DFT results

Formula, Symmetry, Method, Average DOS within approximately ±0.2 eV of the Fermi level [states/eV per atom], Average electron speed at the Fermi level [10⁵ m/s]
TiAgAl2, P4mm, OFR2, 0.504, 4.017
orthorhombic W2CuRh, Pmm2, DFT-LDA, 0.659, 4.253